HfTiO4 in P-421m, +1.6% biaxial strain in the (001) plane, other dimensions held by vdW-DF2 => calculated smallest valence-to-conduction band gap at the same k-point 2.428 eV
WTiNb2O8 in #8 by DFT-PBEsol => calculated VBM–CBM gap 0.00 eV
AuNiS2 in #13 by DFT-PBEsol => volume 16.4 Å³/atom
Tl2PbBr4 in #12, -3.6% uniaxial strain along [100] by DFT-PBEsol => calculated smallest valence-to-conduction band gap at the same k-point 1.697 eV